Computed values

According to HISS, an N dangling bond (back-bonded to two Si) near the nitrided SiO2/Si(001) interface (1.9 Å into the amorphous SiO2 from interface 2, total charge +1, reaction: N-H → bare N + H on a nearby anion) (remark: one path at one site in one model; a carrier stays in the bands, so the reacting atoms have another charge; not checked against measurements) has a forward barrier of 3.38 eV, a reverse barrier of 0.69 eV and a reaction energy (final less initial state) of 2.68 eV.